First-principles data

GGA-PBE run on Cs4BiTaCl12 (R-3m), under biaxial strain of +0.5% in the (0001) plane (remark: doubtful) finished: c = 38.43 Å
GGA-PBEsol run on InGaAl2O6 (R3), uniaxial [11-20] strain of -1.5% finished: strain averaged over the two transverse directions = 0.459 %